Calculated properties

- Zn2YCsSe4 [P-3m1], non-spin-polarized: r2SCAN+rVV10 energy of formation -1.37 eV/atom
- Th2Au [I4/mcm], (211) surface: r2SCAN meta-GGA surface energy 1.14 J/m2
- SnCa6SbO2 [Fm-3m]: r2SCAN meta-GGA density 3.85 g/cm³, cohesive energy 4.22 eV/atom, states at Fermi level 0.303 per eV per atom
- AlSc3O6 [R-3]: r2SCAN meta-GGA electron self-trapping energy 0.25 eV, depth of the self-trapped electron's level 0.83 eV
- Pt2PrH2 [P6/mmm]: r2SCAN meta-GGA volume 13.9 Å³/atom
- AuNaF6 [R-3]: DD-r2SCANH with spin-orbit coupling calculated band gap 7.52 eV
- ilmenite-type SnTiO3 [R-3]: r2SCAN meta-GGA energy of formation -2.55 eV/atom
- BaRhPb [P4/nmm]: DFT (PBE) energy of formation -0.36 eV/atom